Calculated properties

interstitial F near the interface of amorphous HfO2 on amorphous InGaZn4O7, 6.1 Å into the amorphous InGaZn4O7 from interface 1, bonded to 1 In + 1 Zn at charge -1 by DFT (r2SCAN) (remark: one site in one model; shallow levels aren't counted) → thermodynamically stable charge state for all Fermi levels in the gap of amorphous InGaZn4O7 -1 e